First-principles data

Cr$_2$CN (R$\bar{3}$m), magnetic ordering: ferromagnetic by PBE (remark: doubtful) -> magnetic moment 0.83 μB per atom
MnTiO$_3$-I, ε_[0001] = +1%, uniaxial by PW91 -> magnetic moment 0.00 μB per atom
TiCl$_3$, isolated sheet by WC -> magnetic moment 0.25 μB per atom
NaVS$_2$ (P$\bar{3}$m1) by PBE -> magnetic moment 0.50 μB per atom
Fe$_2$Pd (I4/mmm) by PBEsol -> magnetic moment 1.90 μB per atom
CsCl-type TiAu by PBE -> magnetic moment 0.51 μB per atom
Cr$_5$P$_4$I$_4$ (P3m1), (0001) in-plane biaxial strain of +2% by PBEsol -> magnetic moment 0.98 μB per atom
TiIrBr$_6$ (C2/c) by PBE+D3(BJ) -> magnetic moment 0.12 μB per atom
K$_6$V$_2$O$_7$ (P2$_1$/c) by r2SCAN -> magnetic moment 0.00 μB per atom
Fe$_2$OSe (P4/mmm) by HSE06 (remark: not the ground state) -> magnetic moment 2.00 μB per atom
TiVFe$_2$ (P4/mmm), +3.6% strain along the [001] axis, no transverse cell relaxation by LDA -> magnetic moment 0.15 μB per atom
MnFePd$_6$ (P4/mmm), (001) in-plane biaxial strain of -1.5% by RPBE -> magnetic moment 1.09 μB per atom
VSnS$_4$ (C2/m) by PBE+D3(BJ) -> magnetic moment 0.12 μB per atom
MnS (P6$_3$/mmc), ε_[11$\bar{2}$0] = -1.6%, uniaxial by PBE -> magnetic moment 0.00 μB per atom
B2 NiMn (Pm$\bar{3}$m), constrained to the NiAl lattice by PBEsol -> magnetic moment 2.14 μB per atom
MnMoB2 (No. 109) by WC -> magnetic moment 0.44 μB per atom